First-principles data

mBEEF gives β-Mg2Si (+3% biaxial (110) strain at constant perpendicular cell length) an elastic strain energy of 17.49 meV per atom and a mean in-plane stress σ_∥ (positive = tensile) of 4.200 GPa.
r²SCAN gives LaY3Pd4O10 (Pm) ((001) in-plane biaxial strain of -2.4%) a volume per atom of 13 Å³ per atom.
GGA-PBEsol predicts that ScAl2In3Se6 (Cm) (remark: doubtful: the gap is so narrow that the bands may be crossed or inverted) has a calculated band gap of 0.1 eV.
GGA-PBEsol gives MgScCuP2 (P3m1) a volume per atom of 17 Å³ per atom.